Q: What does HSE06 on r2SCAN geometries give for an O atom (bonded to 1 In and 2 Zn; 3.29 Å from the defect) at interstitial H (charge -1; as a hydroxyl; nearest metals Zn at 2.6 Å, Zn at 2.6 Å, In at 2.7 Å, Ga at 2.8 Å and Ga at 3.1 Å) in low-density non-crystalline InGaZnO4 (mass density 4.75 g/cm³) (remark: such values missed their lab check; a learned potential made the glass; metals trap two of the electrons, and in HSE06 such forms are almost never as stable as charge +1)?
A: The C_Q (e²qQ/h) of ¹⁷O is 5.55 MHz.